When zinc blende CdSe (space group F-43m, No. 216) (-1.6% uniaxial strain along [001]) is calculated with rSCAN, the theoretical band-gap energy is 0.95 eV. Measurements on unstrained CdSe (zincblende, F-43m) find a band gap of 1.7 eV (300 K).